{"compound": "Cu2ZnGaTe4 (001)", "space_group": "I-42m", "system": "terminated by half a plane of Cu over 2 Te", "method": "r2SCAN+rVV10", "average surface stress (fxx + fyy)/2 (positive in tension) [N/m]": 0.4}
{"compound": "BaSeF6 (10-10)", "space_group": "R-3m", "system": "terminated by F over 2 F and BaSe", "method": "r2SCAN", "average surface stress (fxx + fyy)/2 (positive in tension) [N/m]": -0.6}
{"compound": "Sc2Fe3Si", "space_group": "P63/mmc", "system": "(10-10) surface, ending in Sc2Fe over 2 Fe", "method": "r2SCAN", "average surface stress (fxx + fyy)/2 (positive in tension) [N/m]": 1.2}
{"compound": "Ba3CaIr2O9 (0001)", "space_group": "P-3m1", "system": "terminated by half a plane of Ca over Ba", "method": "r2SCAN", "average surface stress (fxx + fyy)/2 (positive in tension) [N/m]": 0.5}
{"compound": "LaPt2B2C (101)", "space_group": "I4/mmm", "system": "terminated by half a plane of La over Pt", "method": "r2SCAN", "average surface stress (fxx + fyy)/2 (positive in tension) [N/m]": 2.3}
{"compound": "BaBi2O5 (010)", "space_group": "Cmcm", "system": "terminated by 2 O over Ba", "method": "r2SCAN", "average surface stress (fxx + fyy)/2 (positive in tension) [N/m]": 0.6}
{"compound": "Mg2Si", "space_group": "Pnma", "system": "(101) surface, ending in MgSi over Mg", "method": "r2SCAN", "average surface stress (fxx + fyy)/2 (positive in tension) [N/m]": 0.4}
{"compound": "Ba2BiIrO6 (111)", "space_group": "P-1", "system": "terminated by half a plane of Bi over Ba", "method": "r2SCAN", "average surface stress (fxx + fyy)/2 (positive in tension) [N/m]": 1.7}
{"compound": "Ag2GeSeS2 (110)", "space_group": "Cmc2_1", "system": "terminated by GeSeS over Ag", "method": "r2SCAN", "average surface stress (fxx + fyy)/2 (positive in tension) [N/m]": 0.2}
{"compound": "B2 ScIr (111)", "space_group": "Pm-3m", "system": "terminated by half a plane of Ir over Sc", "method": "r2SCAN", "average surface stress (fxx + fyy)/2 (positive in tension) [N/m]": 2.3}
{"compound": "AgNi(SO4)2 (10-2)", "space_group": "P-1", "system": "terminated by O over O", "method": "r2SCAN", "average surface stress (fxx + fyy)/2 (positive in tension) [N/m]": 1.1}
{"compound": "L-SbOF", "space_group": "Pnma", "system": "(101) surface, ending in F over Sb", "method": "r2SCAN+rVV10", "average surface stress (fxx + fyy)/2 (positive in tension) [N/m]": 0.3}